First-principles data

[r²SCAN] amorphous InGaZnO4 (cooled at 3 K/ps), Ga atom (bonded to 4 O; 3.57 Å from the defect) at an O vacancy with one H 3.6 Å away (charge -1; as H on metal; the missing O was bonded to 2 In and 1 Zn; the metals nearest to the vacant site are Zn at 1.4 Å, Ga at 1.5 Å, In at 2.4 Å, Zn at 2.9 Å and Zn at 3.5 Å) (remark: not checked against measurements; a learned potential made the glass; metals trap two of the electrons, and in HSE06 such forms are almost never as stable as charge +1; without the cell's charged background, about 0.2 eV higher per unit of positive charge; with the core hole its sign may differ): initial-state gallium 1s core-electron binding energy minus its mean value in the film without defects = 0.38 eV, initial-state Ga 1s core-level binding energy shift relative to the same atom in the defect-free structure = 0.15 eV
[r²SCAN] non-crystalline In–Ga–Zn oxide with [In]:[Ga]:[Zn] = 1:4:1, Ga atom (bonded to 5 O; 3.84 Å from the defect) at an O vacancy (charge 0; the missing O was bonded to 1 Ga and 2 Zn; nearest metals Zn at 1.5 Å, Ga at 1.7 Å, Zn at 1.9 Å, Ga at 3.2 Å and In at 3.6 Å) (remark: such values missed their lab check; a learned potential made the glass; includes a lasting rearrangement of the glass): quadrupole interaction constant C_Q of the ⁷¹Ga nucleus = -10.7 MHz, EFG tensor asymmetry = 0.63
[r²SCAN] W (wolfram) (No. 229), Al-O pair (Al on W's site and interstitial O), 108-site supercell, pair distance 1.76 Å, no shared host neighbors, O coordinated to 5 W: change in relaxation volume upon pair formation = -3.6 Å^3, largest displacement among the host lattice atoms = 0.21 Å, Al Bader charge = 1.92 e, closest Al-W contact = 2.60 Å, off-center displacement of Al = 0.39 Å, O Bader charge = -1.46 e
[LDA on r²SCAN+rVV10 geometries] short-circuited Cr(001)/PbZr₀.₅Ti₀.₅O₃(001)/Cr(001) capacitor with a tetragonal P4mm film, 16 cation planes thick, ending in (Zr,Ti)O2 below and PbO above, ordered alloy, bcc Cr strained to fit the film, abrupt single-domain model (remark: not checked against measurements; sensitive to spin; a band edge may be pinned at the Fermi level; carriers spilled into the film in r2SCAN+rVV10, so barriers and fields reflect a pinned band edge, not the interface; electrons in the film probably pin an interface's barrier; such voltages were far off in lab checks, mostly with the wrong sign): built-in bias V_bi (TE minus BE electron barrier, D = 0) = 0.06 V